Relaxed structures from a DFT study of these cases:
- a 2-atom Re cluster on bare Ge(100), with buckled dimers (p(2×2))
- a single Re adatom on bare Ge(100), with buckled dimers (p(2×2))
- a 3-atom Re cluster on bare Ge(100), with buckled dimers (p(2×2))

They can include metastable forms and reference structures, such as a clean host or a free molecule. Learned potentials proposed many of the starting structures, and made any amorphous part.

A slab (Ge56H16Re, net moment 1 μB), relaxed in r2SCAN+rVV10 with the first 32 atoms held:
73
Lattice="11.3135 0 0 0 11.3135 0 0 0 28.2" pbc="T T F"
H 3.683 0.842 2.007
H 9.322 0.855 2
H 4.815 1.974 2.007
H 10.459 1.992 2
H 0.855 3.665 2
H 6.499 3.683 2.007
H 1.992 4.802 2
H 7.63 4.815 2.007
H 3.665 6.512 2
H 9.34 6.499 2.007
H 4.802 7.648 2
H 10.472 7.63 2.007
H 0.842 9.34 2.007
H 6.512 9.322 2
H 1.974 10.472 2.007
H 7.648 10.459 2
Ge 2.828 0 2.938
Ge 8.485 0 2.938
Ge 0 2.828 2.938
Ge 5.657 2.828 2.938
Ge 2.828 5.657 2.938
Ge 8.485 5.657 2.938
Ge 0 8.485 2.938
Ge 5.657 8.485 2.938
Ge 1.414 1.414 4.352
Ge 7.071 1.414 4.352
Ge 4.243 4.242 4.352
Ge 9.899 4.242 4.352
Ge 1.414 7.071 4.352
Ge 7.071 7.071 4.352
Ge 4.243 9.899 4.352
Ge 9.899 9.899 4.352
Ge 0 0.006 5.749
Ge 2.845 8.482 5.731
Ge 2.815 2.849 5.759
Ge 8.51 2.799 5.753
Ge 0.008 5.645 5.781
Ge 5.641 5.671 5.771
Ge 8.452 8.505 5.765
Ge 5.663 11.301 5.769
Ge 4.237 1.43 7.122
Ge 7.088 4.222 7.111
Ge 9.853 7.058 7.131
Ge 1.435 9.899 7.102
Ge 9.945 1.419 7.217
Ge 4.259 7.148 7.207
Ge 1.433 4.239 7.256
Ge 7.017 9.862 7.255
Ge 5.737 2.755 8.5
Ge 8.408 5.655 8.538
Ge 0.011 8.468 8.474
Ge 2.868 11.292 8.498
Ge 2.816 5.778 8.637
Ge 8.572 11.216 8.593
Ge 11.3 2.857 8.712
Ge 5.609 8.498 8.791
Ge 4.688 4.767 9.9
Ge 1.411 1.299 10.026
Ge 7.319 1.395 10.07
Ge 9.72 4.193 10.075
Ge 6.989 6.891 10.117
Ge 1.423 7.227 10.112
Ge 9.803 9.652 10.068
Ge 4.117 9.978 10.145
Ge 10.548 6.357 10.845
Ge 0.642 10.456 10.864
Re 5.526 2.851 10.997
Ge 3.443 1.824 11.312
Ge 5.53 0.233 11.546
Ge 8.772 7.963 11.633
Ge 2.428 8.907 11.709
Ge 8.191 3.08 11.754
Ge 6.437 5.033 11.895

A slab (Ge56H16Re, net moment 1 μB), relaxed in r2SCAN+rVV10 with the first 32 atoms held:
73
Lattice="11.3135 0 0 0 11.3135 0 0 0 28.2" pbc="T T F"
H 3.683 0.842 2.007
H 9.322 0.855 2
H 4.815 1.974 2.007
H 10.459 1.992 2
H 0.855 3.665 2
H 6.499 3.683 2.007
H 1.992 4.802 2
H 7.63 4.815 2.007
H 3.665 6.512 2
H 9.34 6.499 2.007
H 4.802 7.648 2
H 10.472 7.63 2.007
H 0.842 9.34 2.007
H 6.512 9.322 2
H 1.974 10.472 2.007
H 7.648 10.459 2
Ge 2.828 0 2.938
Ge 8.485 0 2.938
Ge 0 2.828 2.938
Ge 5.657 2.828 2.938
Ge 2.828 5.657 2.938
Ge 8.485 5.657 2.938
Ge 0 8.485 2.938
Ge 5.657 8.485 2.938
Ge 1.414 1.414 4.352
Ge 7.071 1.414 4.352
Ge 4.243 4.242 4.352
Ge 9.899 4.242 4.352
Ge 1.414 7.071 4.352
Ge 7.071 7.071 4.352
Ge 4.243 9.899 4.352
Ge 9.899 9.899 4.352
Ge 2.833 2.81 5.718
Ge 8.45 8.521 5.748
Ge 11.291 0.021 5.755
Ge 8.507 2.818 5.759
Ge 0.021 5.646 5.775
Ge 5.632 5.688 5.795
Ge 2.833 8.468 5.773
Ge 5.679 11.285 5.754
Ge 4.261 1.412 7.093
Ge 7.128 4.288 7.129
Ge 9.898 7.137 7.112
Ge 1.404 9.916 7.125
Ge 9.893 1.403 7.23
Ge 1.416 4.137 7.168
Ge 7.034 9.871 7.25
Ge 4.189 7.075 7.3
Ge 5.734 2.802 8.447
Ge 8.61 5.665 8.545
Ge 11.269 8.562 8.547
Ge 2.89 11.278 8.502
Ge 8.425 0.037 8.652
Ge 0.038 2.762 8.678
Ge 2.754 5.528 8.661
Ge 5.66 8.442 8.754
Ge 4.33 4.176 10.039
Ge 1.421 1.229 10.06
Ge 7.067 1.566 10.074
Ge 10.085 4.376 10.078
Ge 0.752 6.172 10.088
Ge 7.292 7.134 10.093
Ge 4.382 10.107 10.094
Ge 9.762 10.126 10.33
Ge 6.539 4.936 10.836
Ge 3.601 2.005 10.863
Re 0.172 8.312 10.943
Ge 2.314 9.167 11.053
Ge 8.254 3.251 11.595
Ge 5.405 0.472 11.688
Ge 0.326 11.005 11.726
Ge 8.742 8.396 11.778
Ge 10.34 6.452 12.149

A slab (Ge56H16Re, net moment 1 μB), relaxed in PBEsol with the first 32 atoms held:
73
Lattice="11.3135 0 0 0 11.3135 0 0 0 28.2" pbc="T T F"
H 3.683 0.842 2.007
H 9.322 0.855 2
H 4.815 1.974 2.007
H 10.459 1.992 2
H 0.855 3.665 2
H 6.499 3.683 2.007
H 1.992 4.802 2
H 7.63 4.815 2.007
H 3.665 6.512 2
H 9.34 6.499 2.007
H 4.802 7.648 2
H 10.472 7.63 2.007
H 0.842 9.34 2.007
H 6.512 9.322 2
H 1.974 10.472 2.007
H 7.648 10.459 2
Ge 2.828 0 2.938
Ge 8.485 0 2.938
Ge 0 2.828 2.938
Ge 5.657 2.828 2.938
Ge 2.828 5.657 2.938
Ge 8.485 5.657 2.938
Ge 0 8.485 2.938
Ge 5.657 8.485 2.938
Ge 1.414 1.414 4.352
Ge 7.071 1.414 4.352
Ge 4.243 4.242 4.352
Ge 9.899 4.242 4.352
Ge 1.414 7.071 4.352
Ge 7.071 7.071 4.352
Ge 4.243 9.899 4.352
Ge 9.899 9.899 4.352
Ge 2.845 8.48 5.735
Ge 0.003 0.005 5.751
Ge 2.815 2.849 5.766
Ge 8.513 2.795 5.753
Ge 0.006 5.646 5.792
Ge 5.642 5.67 5.78
Ge 8.451 8.505 5.772
Ge 5.663 11.301 5.771
Ge 4.245 1.434 7.134
Ge 7.101 4.221 7.118
Ge 1.439 9.903 7.113
Ge 9.949 1.416 7.219
Ge 4.256 7.149 7.217
Ge 9.853 7.062 7.154
Ge 1.436 4.242 7.271
Ge 7.008 9.858 7.263
Ge 5.764 2.747 8.518
Ge 0.022 8.471 8.504
Ge 2.868 11.301 8.519
Ge 8.41 5.648 8.569
Ge 8.575 11.211 8.591
Ge 11.285 2.864 8.72
Ge 2.829 5.774 8.662
Ge 5.591 8.509 8.809
Ge 4.776 4.818 9.893
Ge 1.357 1.268 10.037
Ge 7.362 1.391 10.114
Ge 9.704 4.171 10.119
Ge 6.926 6.852 10.123
Ge 1.439 7.229 10.143
Ge 9.759 9.62 10.089
Ge 4.097 9.985 10.186
Ge 10.535 6.363 10.833
Ge 0.625 10.395 10.867
Re 5.542 2.852 11.005
Ge 3.45 1.812 11.207
Ge 5.533 0.254 11.558
Ge 8.724 7.916 11.645
Ge 8.18 3.055 11.824
Ge 2.429 8.9 11.767
Ge 6.448 5.002 11.957

A slab (Ge56H16Re, net moment 1 μB), relaxed in rev-vdW-DF2 with the first 32 atoms held:
73
Lattice="11.3135 0 0 0 11.3135 0 0 0 28.2" pbc="T T F"
H 3.683 0.842 2.007
H 9.322 0.855 2
H 4.815 1.974 2.007
H 10.459 1.992 2
H 0.855 3.665 2
H 6.499 3.683 2.007
H 1.992 4.802 2
H 7.63 4.815 2.007
H 3.665 6.512 2
H 9.34 6.499 2.007
H 4.802 7.648 2
H 10.472 7.63 2.007
H 0.842 9.34 2.007
H 6.512 9.322 2
H 1.974 10.472 2.007
H 7.648 10.459 2
Ge 2.828 0 2.938
Ge 8.485 0 2.938
Ge 0 2.828 2.938
Ge 5.657 2.828 2.938
Ge 2.828 5.657 2.938
Ge 8.485 5.657 2.938
Ge 0 8.485 2.938
Ge 5.657 8.485 2.938
Ge 1.414 1.414 4.352
Ge 7.071 1.414 4.352
Ge 4.243 4.242 4.352
Ge 9.899 4.242 4.352
Ge 1.414 7.071 4.352
Ge 7.071 7.071 4.352
Ge 4.243 9.899 4.352
Ge 9.899 9.899 4.352
Ge 0.002 0.004 5.778
Ge 2.823 2.845 5.8
Ge 8.509 2.798 5.782
Ge 0.012 5.645 5.825
Ge 5.638 5.67 5.814
Ge 2.836 8.486 5.764
Ge 8.455 8.504 5.8
Ge 5.658 11.31 5.797
Ge 4.257 1.441 7.212
Ge 7.092 4.209 7.191
Ge 9.85 7.055 7.213
Ge 1.431 9.906 7.176
Ge 9.957 1.429 7.264
Ge 1.459 4.247 7.333
Ge 4.255 7.166 7.267
Ge 7.016 9.876 7.299
Ge 0.02 8.46 8.593
Ge 2.858 11.306 8.609
Ge 5.79 2.725 8.662
Ge 8.392 5.657 8.661
Ge 8.565 11.24 8.659
Ge 11.284 2.879 8.795
Ge 2.874 5.765 8.756
Ge 5.593 8.545 8.865
Ge 1.321 1.255 10.146
Ge 4.869 4.953 10.11
Ge 9.686 4.159 10.229
Ge 6.857 6.846 10.219
Ge 9.717 9.603 10.181
Ge 7.345 1.28 10.345
Ge 1.442 7.205 10.254
Ge 4.097 9.987 10.289
Ge 10.529 6.338 11.009
Ge 0.59 10.372 11.04
Re 5.529 2.884 11.137
Ge 3.395 1.947 11.328
Ge 5.491 0.238 11.758
Ge 8.653 7.917 11.826
Ge 2.456 8.86 11.917
Ge 8.252 2.957 12.001
Ge 6.505 4.902 12.288

A slab (Ge56H16Re, net moment 1 μB), relaxed in r2SCAN+rVV10 with the first 32 atoms held:
73
Lattice="11.3135 0 0 0 11.3135 0 0 0 28.2" pbc="T T F"
H 3.683 0.842 2.007
H 9.322 0.855 2
H 4.815 1.974 2.007
H 10.459 1.992 2
H 0.855 3.665 2
H 6.499 3.683 2.007
H 1.992 4.802 2
H 7.63 4.815 2.007
H 3.665 6.512 2
H 9.34 6.499 2.007
H 4.802 7.648 2
H 10.472 7.63 2.007
H 0.842 9.34 2.007
H 6.512 9.322 2
H 1.974 10.472 2.007
H 7.648 10.459 2
Ge 2.828 0 2.938
Ge 8.485 0 2.938
Ge 0 2.828 2.938
Ge 5.657 2.828 2.938
Ge 2.828 5.657 2.938
Ge 8.485 5.657 2.938
Ge 0 8.485 2.938
Ge 5.657 8.485 2.938
Ge 1.414 1.414 4.352
Ge 7.071 1.414 4.352
Ge 4.243 4.242 4.352
Ge 9.899 4.242 4.352
Ge 1.414 7.071 4.352
Ge 7.071 7.071 4.352
Ge 4.243 9.899 4.352
Ge 9.899 9.899 4.352
Ge 11.267 0.058 5.741
Ge 2.806 2.841 5.746
Ge 0.018 5.628 5.75
Ge 8.476 2.82 5.775
Ge 5.632 5.663 5.753
Ge 2.837 8.491 5.751
Ge 8.525 8.472 5.797
Ge 5.676 11.307 5.783
Ge 4.303 1.522 7.12
Ge 7.059 4.267 7.143
Ge 1.422 9.977 7.058
Ge 9.858 1.407 7.245
Ge 1.33 4.152 7.206
Ge 4.227 7.064 7.202
Ge 10.054 7.106 7.183
Ge 7.088 9.874 7.232
Ge 2.894 0.079 8.453
Ge 2.808 5.556 8.546
Ge 8.591 5.615 8.468
Ge 0.161 8.608 8.615
Ge 11.267 2.759 8.744
Ge 5.517 3.016 8.662
Ge 5.716 8.388 8.651
Ge 8.439 11.301 8.707
Ge 4.02 9.664 9.902
Ge 1.304 1.121 10.043
Ge 7.035 1.543 9.998
Ge 9.783 4.21 10.086
Ge 7.179 6.924 10.059
Ge 10.014 9.976 10.063
Re 4.103 4.446 10.285
Ge 1.809 8.659 10.555
Ge 9.436 7.684 10.744
Ge 4.985 0.418 10.759
Ge 3.316 2.289 10.833
Ge 1.943 6.188 10.85
Ge 6.372 4.744 10.992
Ge 8.153 3.09 11.684
Ge 10.857 5.809 11.694
Ge 0.498 10.634 11.707
Ge 3.505 5.084 12.573

A slab (Ge56H16Re, net moment 1 μB), relaxed in r2SCAN+rVV10 with the first 32 atoms held:
73
Lattice="11.3135 0 0 0 11.3135 0 0 0 28.2" pbc="T T F"
H 3.683 0.842 2.007
H 9.322 0.855 2
H 4.815 1.974 2.007
H 10.459 1.992 2
H 0.855 3.665 2
H 6.499 3.683 2.007
H 1.992 4.802 2
H 7.63 4.815 2.007
H 3.665 6.512 2
H 9.34 6.499 2.007
H 4.802 7.648 2
H 10.472 7.63 2.007
H 0.842 9.34 2.007
H 6.512 9.322 2
H 1.974 10.472 2.007
H 7.648 10.459 2
Ge 2.828 0 2.938
Ge 8.485 0 2.938
Ge 0 2.828 2.938
Ge 5.657 2.828 2.938
Ge 2.828 5.657 2.938
Ge 8.485 5.657 2.938
Ge 0 8.485 2.938
Ge 5.657 8.485 2.938
Ge 1.414 1.414 4.352
Ge 7.071 1.414 4.352
Ge 4.243 4.242 4.352
Ge 9.899 4.242 4.352
Ge 1.414 7.071 4.352
Ge 7.071 7.071 4.352
Ge 4.243 9.899 4.352
Ge 9.899 9.899 4.352
Ge 8.521 2.788 5.736
Ge 5.645 5.67 5.736
Ge 2.78 2.861 5.774
Ge 0.037 5.631 5.769
Ge 2.852 8.467 5.774
Ge 8.422 8.556 5.761
Ge 0.011 11.307 5.783
Ge 5.682 11.279 5.782
Ge 7.105 4.248 7.037
Ge 9.846 7.07 7.036
Ge 4.263 1.453 7.088
Ge 9.887 1.392 7.223
Ge 4.268 7.05 7.217
Ge 1.482 9.923 7.176
Ge 1.399 4.24 7.292
Ge 7.059 9.913 7.325
Ge 5.727 2.857 8.424
Ge 8.482 5.633 8.451
Ge 11.238 2.826 8.689
Ge 2.858 5.668 8.682
Ge 11.019 8.337 8.746
Ge 5.652 8.414 8.722
Ge 8.497 0.039 8.751
Ge 3.268 0.399 9.054
Re 1.466 9.92 9.579
Ge 7.016 1.546 10.032
Ge 4.234 4.091 9.988
Ge 9.742 4.233 10.04
Ge 7.24 7.061 10.039
Ge 1.046 1.108 10.078
Ge 1.586 7.268 10.109
Ge 3.993 9.548 10.191
Ge 10.015 10.035 10.236
Ge 6.382 4.9 10.831
Ge 10.706 6.392 10.792
Ge 5.032 0.39 11.096
Ge 3.173 2.118 11.136
Ge 8.995 8.058 11.594
Ge 8.052 3.214 11.656
Ge 0.392 10.844 11.927
Ge 2.243 8.948 11.963

A slab (Ge56H16Re, net moment 1 μB), relaxed in PBEsol with the first 32 atoms held:
73
Lattice="11.3135 0 0 0 11.3135 0 0 0 28.2" pbc="T T F"
H 3.683 0.842 2.007
H 9.322 0.855 2
H 4.815 1.974 2.007
H 10.459 1.992 2
H 0.855 3.665 2
H 6.499 3.683 2.007
H 1.992 4.802 2
H 7.63 4.815 2.007
H 3.665 6.512 2
H 9.34 6.499 2.007
H 4.802 7.648 2
H 10.472 7.63 2.007
H 0.842 9.34 2.007
H 6.512 9.322 2
H 1.974 10.472 2.007
H 7.648 10.459 2
Ge 2.828 0 2.938
Ge 8.485 0 2.938
Ge 0 2.828 2.938
Ge 5.657 2.828 2.938
Ge 2.828 5.657 2.938
Ge 8.485 5.657 2.938
Ge 0 8.485 2.938
Ge 5.657 8.485 2.938
Ge 1.414 1.414 4.352
Ge 7.071 1.414 4.352
Ge 4.243 4.242 4.352
Ge 9.899 4.242 4.352
Ge 1.414 7.071 4.352
Ge 7.071 7.071 4.352
Ge 4.243 9.899 4.352
Ge 9.899 9.899 4.352
Ge 8.52 2.788 5.739
Ge 5.647 5.667 5.74
Ge 2.773 2.867 5.776
Ge 0.036 5.635 5.777
Ge 2.846 8.472 5.779
Ge 8.413 8.564 5.768
Ge 0.015 11.3 5.787
Ge 5.687 11.277 5.784
Ge 9.844 7.08 7.05
Ge 4.257 1.448 7.084
Ge 7.101 4.239 7.052
Ge 9.892 1.392 7.223
Ge 4.272 7.055 7.216
Ge 1.47 9.912 7.205
Ge 1.4 4.246 7.305
Ge 7.058 9.919 7.346
Ge 5.712 2.849 8.447
Ge 8.483 5.629 8.463
Ge 11.233 2.832 8.698
Ge 2.874 5.67 8.688
Ge 5.647 8.413 8.739
Ge 8.5 0.056 8.765
Ge 10.967 8.313 8.834
Ge 3.27 0.379 9.055
Re 1.454 9.911 9.604
Ge 4.233 4.096 10.014
Ge 1.044 1.101 10.078
Ge 7.023 1.555 10.059
Ge 9.734 4.226 10.06
Ge 7.257 7.078 10.052
Ge 1.636 7.298 10.112
Ge 3.978 9.527 10.23
Ge 10.051 10.116 10.281
Ge 6.411 4.896 10.813
Ge 10.746 6.384 10.794
Ge 5.024 0.389 11.102
Ge 3.168 2.11 11.136
Ge 9.044 8.078 11.563
Ge 8.057 3.217 11.69
Ge 2.231 8.944 12.009
Ge 0.433 10.862 11.977

A slab (Ge56H16Re), relaxed in rev-vdW-DF2 with the first 32 atoms held:
73
Lattice="11.3135 0 0 0 11.3135 0 0 0 28.2" pbc="T T F"
H 3.683 0.842 2.007
H 9.322 0.855 2
H 4.815 1.974 2.007
H 10.459 1.992 2
H 0.855 3.665 2
H 6.499 3.683 2.007
H 1.992 4.802 2
H 7.63 4.815 2.007
H 3.665 6.512 2
H 9.34 6.499 2.007
H 4.802 7.648 2
H 10.472 7.63 2.007
H 0.842 9.34 2.007
H 6.512 9.322 2
H 1.974 10.472 2.007
H 7.648 10.459 2
Ge 2.828 0 2.938
Ge 8.485 0 2.938
Ge 0 2.828 2.938
Ge 5.657 2.828 2.938
Ge 2.828 5.657 2.938
Ge 8.485 5.657 2.938
Ge 0 8.485 2.938
Ge 5.657 8.485 2.938
Ge 1.414 1.414 4.352
Ge 7.071 1.414 4.352
Ge 4.243 4.242 4.352
Ge 9.899 4.242 4.352
Ge 1.414 7.071 4.352
Ge 7.071 7.071 4.352
Ge 4.243 9.899 4.352
Ge 9.899 9.899 4.352
Ge 8.519 2.788 5.773
Ge 2.775 2.866 5.808
Ge 0.042 5.625 5.792
Ge 5.656 5.658 5.772
Ge 2.845 8.478 5.814
Ge 8.413 8.565 5.795
Ge 0.02 11.3 5.824
Ge 5.674 11.285 5.825
Ge 7.111 4.242 7.133
Ge 9.851 7.068 7.083
Ge 4.246 1.459 7.181
Ge 9.885 1.385 7.282
Ge 4.269 7.044 7.262
Ge 1.508 9.949 7.284
Ge 1.397 4.244 7.354
Ge 7.055 9.923 7.396
Ge 5.721 2.859 8.572
Ge 8.498 5.651 8.572
Ge 11.224 2.834 8.767
Ge 2.876 5.659 8.76
Ge 11.046 8.338 8.817
Ge 5.663 8.387 8.795
Ge 8.498 0.043 8.851
Ge 3.239 0.452 9.221
Re 1.461 9.918 9.73
Ge 0.996 1.128 10.239
Ge 7.018 1.518 10.201
Ge 4.176 4.068 10.159
Ge 9.747 4.22 10.197
Ge 7.241 7.075 10.192
Ge 1.611 7.259 10.231
Ge 3.966 9.518 10.26
Ge 9.976 9.997 10.369
Ge 6.361 4.881 10.973
Ge 10.692 6.417 10.951
Ge 5.005 0.346 11.276
Ge 3.103 2.146 11.465
Ge 8.945 8.092 11.838
Ge 8.062 3.191 11.854
Ge 2.228 8.952 12.147
Ge 0.349 10.847 12.093

A slab (Ge56H16Re2), relaxed in r2SCAN+rVV10 with the first 32 atoms held:
74
Lattice="11.3135 0 0 0 11.3135 0 0 0 28.2" pbc="T T F"
H 3.683 0.842 2.007
H 9.322 0.855 2
H 4.815 1.974 2.007
H 10.459 1.992 2
H 0.855 3.665 2
H 6.499 3.683 2.007
H 1.992 4.802 2
H 7.63 4.815 2.007
H 3.665 6.512 2
H 9.34 6.499 2.007
H 4.802 7.648 2
H 10.472 7.63 2.007
H 0.842 9.34 2.007
H 6.512 9.322 2
H 1.974 10.472 2.007
H 7.648 10.459 2
Ge 2.828 0 2.938
Ge 8.485 0 2.938
Ge 0 2.828 2.938
Ge 5.657 2.828 2.938
Ge 2.828 5.657 2.938
Ge 8.485 5.657 2.938
Ge 0 8.485 2.938
Ge 5.657 8.485 2.938
Ge 1.414 1.414 4.352
Ge 7.071 1.414 4.352
Ge 4.243 4.242 4.352
Ge 9.899 4.242 4.352
Ge 1.414 7.071 4.352
Ge 7.071 7.071 4.352
Ge 4.243 9.899 4.352
Ge 9.899 9.899 4.352
Ge 2.832 2.802 5.733
Ge 5.676 5.658 5.742
Ge 11.31 5.657 5.742
Ge 2.825 8.486 5.745
Ge 5.664 0.005 5.765
Ge 8.472 2.828 5.772
Ge 8.489 8.51 5.792
Ge 11.307 11.301 5.792
Ge 1.355 4.15 7.129
Ge 4.333 7.147 7.143
Ge 4.23 1.418 7.158
Ge 9.911 1.451 7.214
Ge 7.037 4.248 7.179
Ge 9.931 7.068 7.174
Ge 1.376 9.813 7.188
Ge 7.061 9.928 7.234
Ge 2.717 5.761 8.311
Ge 8.51 5.671 8.53
Ge 2.8 11.252 8.508
Ge 8.401 0.153 8.636
Ge 5.599 2.849 8.681
Ge 11.266 2.869 8.713
Ge 0.254 8.15 8.654
Ge 5.669 8.524 8.714
Ge 9.648 9.778 9.889
Ge 1.512 1.433 9.971
Ge 7.118 7.021 10.031
Ge 9.734 4.253 10.121
Ge 4.349 10.147 10.086
Ge 7.009 1.532 10.178
Re 1.778 6.707 10.288
Ge 3.643 2.505 10.731
Ge 6.037 4.923 10.748
Ge 3.525 5 10.942
Re 0.196 8.663 11.168
Ge 2.63 8.745 11.198
Ge 0.195 11.048 11.24
Ge 11.069 5.986 11.364
Ge 8.418 8.539 11.604
Ge 5.189 0.637 11.684
Ge 7.894 3.363 11.677
Ge 10.264 7.671 13.105

A slab (Ge56H16Re2), relaxed in r2SCAN+rVV10 with the first 32 atoms held:
74
Lattice="11.3135 0 0 0 11.3135 0 0 0 28.2" pbc="T T F"
H 3.683 0.842 2.007
H 9.322 0.855 2
H 4.815 1.974 2.007
H 10.459 1.992 2
H 0.855 3.665 2
H 6.499 3.683 2.007
H 1.992 4.802 2
H 7.63 4.815 2.007
H 3.665 6.512 2
H 9.34 6.499 2.007
H 4.802 7.648 2
H 10.472 7.63 2.007
H 0.842 9.34 2.007
H 6.512 9.322 2
H 1.974 10.472 2.007
H 7.648 10.459 2
Ge 2.828 0 2.938
Ge 8.485 0 2.938
Ge 0 2.828 2.938
Ge 5.657 2.828 2.938
Ge 2.828 5.657 2.938
Ge 8.485 5.657 2.938
Ge 0 8.485 2.938
Ge 5.657 8.485 2.938
Ge 1.414 1.414 4.352
Ge 7.071 1.414 4.352
Ge 4.243 4.242 4.352
Ge 9.899 4.242 4.352
Ge 1.414 7.071 4.352
Ge 7.071 7.071 4.352
Ge 4.243 9.899 4.352
Ge 9.899 9.899 4.352
Ge 8.513 2.797 5.732
Ge 5.639 5.677 5.727
Ge 11.293 0.019 5.787
Ge 2.78 2.854 5.752
Ge 0.015 5.652 5.779
Ge 2.861 8.463 5.764
Ge 8.44 8.544 5.786
Ge 5.694 11.267 5.787
Ge 7.046 4.216 7.032
Ge 4.215 1.407 7.067
Ge 9.826 7.045 7.114
Ge 1.384 9.837 7.14
Ge 9.868 1.422 7.238
Ge 1.401 4.239 7.24
Ge 4.288 7.071 7.217
Ge 7.142 9.975 7.336
Ge 5.66 2.812 8.4
Ge 8.415 5.584 8.44
Ge 2.871 5.638 8.609
Ge 11.241 2.892 8.669
Ge 5.703 8.47 8.677
Ge 8.668 11.275 8.845
Ge 3.126 0.321 8.982
Ge 10.719 8.086 9.13
Re 1.528 9.705 9.532
Ge 7.086 1.561 9.96
Ge 4.231 4.096 9.969
Ge 9.756 4.313 10.018
Ge 7.214 7.079 10.038
Ge 0.849 1.071 10.116
Ge 1.584 7.116 10.053
Re 10.631 10.326 10.197
Ge 4.212 9.636 10.272
Ge 6.413 4.891 10.833
Ge 5.013 0.542 10.958
Ge 3.083 2.078 11.027
Ge 9.245 8.052 11.231
Ge 10.913 6.135 11.301
Ge 8.087 3.209 11.604
Ge 2.643 8.501 11.792
Ge 1.046 10.479 12.23
Ge 9.801 10.128 12.515

A slab (Ge56H16Re2), relaxed in PBEsol with the first 32 atoms held:
74
Lattice="11.3135 0 0 0 11.3135 0 0 0 28.2" pbc="T T F"
H 3.683 0.842 2.007
H 9.322 0.855 2
H 4.815 1.974 2.007
H 10.459 1.992 2
H 0.855 3.665 2
H 6.499 3.683 2.007
H 1.992 4.802 2
H 7.63 4.815 2.007
H 3.665 6.512 2
H 9.34 6.499 2.007
H 4.802 7.648 2
H 10.472 7.63 2.007
H 0.842 9.34 2.007
H 6.512 9.322 2
H 1.974 10.472 2.007
H 7.648 10.459 2
Ge 2.828 0 2.938
Ge 8.485 0 2.938
Ge 0 2.828 2.938
Ge 5.657 2.828 2.938
Ge 2.828 5.657 2.938
Ge 8.485 5.657 2.938
Ge 0 8.485 2.938
Ge 5.657 8.485 2.938
Ge 1.414 1.414 4.352
Ge 7.071 1.414 4.352
Ge 4.243 4.242 4.352
Ge 9.899 4.242 4.352
Ge 1.414 7.071 4.352
Ge 7.071 7.071 4.352
Ge 4.243 9.899 4.352
Ge 9.899 9.899 4.352
Ge 8.511 2.796 5.74
Ge 5.643 5.673 5.734
Ge 11.297 0.017 5.8
Ge 2.779 2.856 5.754
Ge 0.014 5.655 5.781
Ge 2.856 8.468 5.775
Ge 8.433 8.552 5.789
Ge 5.702 11.263 5.787
Ge 4.211 1.396 7.063
Ge 7.04 4.205 7.056
Ge 9.827 7.056 7.117
Ge 1.405 4.245 7.243
Ge 4.295 7.073 7.219
Ge 1.373 9.829 7.177
Ge 9.863 1.418 7.251
Ge 7.148 9.985 7.351
Ge 5.638 2.8 8.437
Ge 8.412 5.597 8.461
Ge 2.891 5.628 8.615
Ge 11.229 2.913 8.668
Ge 5.709 8.472 8.681
Ge 8.685 11.261 8.876
Ge 3.107 0.307 8.975
Ge 10.72 8.08 9.156
Re 1.54 9.697 9.584
Ge 7.107 1.565 9.987
Ge 4.221 4.093 10.02
Ge 9.755 4.325 10.045
Ge 0.801 1.068 10.1
Ge 1.629 7.133 10.055
Ge 7.24 7.12 10.069
Re 10.626 10.327 10.229
Ge 4.206 9.62 10.282
Ge 6.442 4.899 10.8
Ge 5.006 0.544 10.943
Ge 3.042 2.049 11.029
Ge 10.924 6.183 11.281
Ge 9.267 8.116 11.289
Ge 8.093 3.223 11.633
Ge 2.672 8.466 11.847
Ge 1.156 10.52 12.199
Ge 9.911 10.211 12.58

A slab (Ge56H16Re2), relaxed in rev-vdW-DF2 with the first 32 atoms held:
74
Lattice="11.3135 0 0 0 11.3135 0 0 0 28.2" pbc="T T F"
H 3.683 0.842 2.007
H 9.322 0.855 2
H 4.815 1.974 2.007
H 10.459 1.992 2
H 0.855 3.665 2
H 6.499 3.683 2.007
H 1.992 4.802 2
H 7.63 4.815 2.007
H 3.665 6.512 2
H 9.34 6.499 2.007
H 4.802 7.648 2
H 10.472 7.63 2.007
H 0.842 9.34 2.007
H 6.512 9.322 2
H 1.974 10.472 2.007
H 7.648 10.459 2
Ge 2.828 0 2.938
Ge 8.485 0 2.938
Ge 0 2.828 2.938
Ge 5.657 2.828 2.938
Ge 2.828 5.657 2.938
Ge 8.485 5.657 2.938
Ge 0 8.485 2.938
Ge 5.657 8.485 2.938
Ge 1.414 1.414 4.352
Ge 7.071 1.414 4.352
Ge 4.243 4.242 4.352
Ge 9.899 4.242 4.352
Ge 1.414 7.071 4.352
Ge 7.071 7.071 4.352
Ge 4.243 9.899 4.352
Ge 9.899 9.899 4.352
Ge 11.301 0.012 5.835
Ge 2.784 2.848 5.785
Ge 8.507 2.8 5.767
Ge 0.013 5.658 5.812
Ge 5.641 5.674 5.757
Ge 2.846 8.477 5.808
Ge 8.438 8.548 5.823
Ge 5.698 11.266 5.823
Ge 4.208 1.393 7.146
Ge 7.037 4.213 7.108
Ge 9.828 7.051 7.196
Ge 9.862 1.422 7.297
Ge 1.409 4.246 7.285
Ge 4.296 7.08 7.261
Ge 1.368 9.824 7.26
Ge 7.156 9.989 7.403
Ge 5.648 2.81 8.523
Ge 8.398 5.59 8.562
Ge 11.219 2.934 8.733
Ge 2.89 5.636 8.678
Ge 5.706 8.477 8.752
Ge 8.697 11.263 8.953
Ge 3.115 0.317 9.106
Ge 10.686 8.082 9.28
Re 1.532 9.694 9.692
Ge 7.117 1.568 10.098
Ge 4.218 4.108 10.128
Ge 1.586 7.102 10.144
Ge 0.787 1.103 10.195
Ge 9.752 4.32 10.171
Ge 7.216 7.125 10.193
Ge 4.215 9.599 10.407
Re 10.632 10.338 10.358
Ge 6.431 4.902 10.999
Ge 5.02 0.533 11.111
Ge 3.034 2.067 11.195
Ge 10.951 6.11 11.52
Ge 9.257 8.072 11.465
Ge 8.123 3.18 11.817
Ge 2.659 8.421 11.962
Ge 1.138 10.51 12.382
Ge 9.838 10.238 12.705
